{"formula": "yttrium rhodium phosphide YRh5P2", "sg": "No. 71", "xc": "r²SCAN", "plasma frequency [eV]": 3.55, "r.m.s. Fermi speed [×10⁵ m/s]": 3.60, "product of resistivity and mean free path [×10⁻¹⁶ Ω m²]": 15.5, "minimum plasma frequency [eV]": 3.21, "highest plasma frequency ω_p in any direction [eV]": 4.02, "resistivity scaling figure of merit ρλ for the best axis [×10⁻¹⁶ Ω m²]": 13.0}